Simulation summary

## amorphous InZnO_x (In/Zn = 1/5), O atom (neighbours Zn at 1.89 Å (which has 3 O), Zn at 1.95 Å (4 O), Zn at 2.10 Å (5 O), In at 2.19 Å (5 O)), defect-free, melt-quenched sample 6, broadened by 1 eV, energy scale aligned to the experimental peak of ZnO
r2SCAN with half a core hole results
remark: such values missed their lab check; a learned potential made the glass
rising-edge energy at 0.25 Mb in the O K-edge absorption spectrum: 531.65 eV
center of gravity of the O K-edge absorption from 528 to 548 eV: 538.82 eV
E<sub>peak</sub> (O K-edge XAS, peak 1 of 4): 534.8 eV
energy of the 2nd of 4 peaks in the O K-edge XANES: 537.1 eV
O K-edge XANES peak position (peak 3 of 4): 538.8 eV
photon energy of the 4th of 4 absorption maxima at the oxygen K edge: 541.0 eV

## amorphous In-Zn oxide (In:Zn = 1:2), O atom (of a hydroxyl; neighbours Zn at 2.03 Å (which has 5 O), Zn at 2.05 Å (4 O), In at 2.26 Å (6 O); H at 0.969 Å; 0.97 Å from the defect) at interstitial H (charge +1; as a hydroxyl; nearest metals Zn at 2.4 Å, Zn at 2.4 Å, Zn at 2.5 Å, Zn at 2.6 Å and In at 2.8 Å), 1 eV broadening, energy scale calibrated to ZnO's measured peak
LAK with a full core hole on r2SCAN geometries results
remark: such values missed their lab check; a learned potential made the glass
rising-edge energy at 0.25 Mb in the O K-edge absorption spectrum: 533.18 eV
center of gravity of the O K-edge absorption from 528 to 548 eV: 539.22 eV
E<sub>peak</sub> (O K-edge XAS, peak 1 of 3): 535.4 eV
energy of the 2nd of 3 peaks in the O K-edge XANES: 537.1 eV
O K-edge XANES peak position (peak 3 of 3): 539.1 eV